Computed values

Task: estimate the r²SCAN result for V$_2$InYO$_8$ (I$\bar{4}$).
Answer: static dielectric constant 17.9

Q: What does GGA-PBEsol give for Sn5SSe3Te (R3m) (-1.5% uniaxial strain along [0001])?
A: The wavenumber of the lowest-lying optical phonon at the Brillouin zone centre (negative if imaginary) is 22.37 1/cm.

Q: What does r2SCAN+rVV10 give for Cr$_2$V (Fd$\bar{3}$m)?
A: The heat of formation is 0.22 eV per atom.

Task: estimate the r²SCAN result for Ti$_6$GeSi$_2$ (P$\bar{6}$2m).
Answer: electron-phonon resistivity at 300 K 40.7 uOhm cm

Task: estimate the revTPSS result for VTa$_3$ (P2/m).
Answer: DOS within ~0.2 eV of E$_F$ 1.498 states/eV per atom and mean Fermi speed 3.611 10⁵ m/s

Task: estimate the HSE06 result for Sn4RuP4 (P1).
Answer: heat of formation -0.22 eV per atom

Task: estimate the SevenNet-l3i5 (machine-learned potential) result for AuBaAs$_2$ (Cmcm) (remark: without LO-TO splitting).
Answer: top zone-centre optical mode 152 1/cm

Q: What does GGA-PBEsol give for Mo$_2$TaN$_3$ (Amm2)?
A: The mass per unit volume is 11.31 g/cm3, the mean distance to the closest neighbouring atom is 2.175 angstrom, the a is 2.842 angstrom, the unit-cell parameter b is 2.871 angstrom, the c-axis length is 14.93 angstrom and the mean distance between the molybdenum site and the 6 closest atoms is 2.185 angstrom.

Q: What does r²SCAN give for ordered PtSe$_{0.5}$S$_{0.5}$ (Fmmm)?
A: The wavenumber of the lowest-lying optical phonon at the Brillouin zone centre (negative if imaginary) is 76.93 1/cm.

Task: estimate the r²SCAN result for ZrNbMo4 (P-3m1).
Answer: DOS within ~0.2 eV of E$_F$ 0.659 states/eV per atom

Q: What does GGA-PBEsol give for Sn$_4$VTa$_3$ (Amm2)?
A: The mean atomic volume is 21.3 Å³ per atom.

Task: estimate the PET-MAD-S 1.6 (machine-learned potential) result for Ca$_3$Sr$_2$La (P4/mmm).
Answer: B$_0$ 14 GPa

Q: What does GGA-PBEsol give for K$_2$Fr$_2$OCl$_2$ (I4/mmm) (remark: doubtful)?
A: The mean high-frequency relative permittivity is 3.064 and the directionally averaged long-wavelength refractive index is 1.750.

Q: What does HISS give for WNb$_2$TaP$_4$ (Pmm2)?
A: The mean atomic volume is 15.1 Å³ per atom.

Q: What does SCAN+rVV10 give for AuYSe$_2$ (R$\bar{3}$m)?
A: The reciprocal of the direction-averaged inverse hole effective mass is 0.409 m₀.

Task: estimate the r²SCAN result for PbSi$_4$O$_9$ (C2) (remark: doubtful).
Answer: effective mass of electrons 1.34 m₀